Computed values

HSE06 gives a Ga-for-Sn substitution (Ga_Sn) in rutile tin dioxide (#136) (charge 0, spin 1/2, about C2v symmetry, nucleus: Sn with 6 O at 2.05 to 2.09 Å, 4.84 Å from the atom with the most spin, mean of 4 alike) (remark: the isotropic part lacks core polarization) an isotropic ¹¹⁹Sn hyperfine coupling constant A_iso of 12.5 MHz and an axial component b of the tin-119 hyperfine tensor (A∥ = A_iso + 2b) of -0.67 MHz.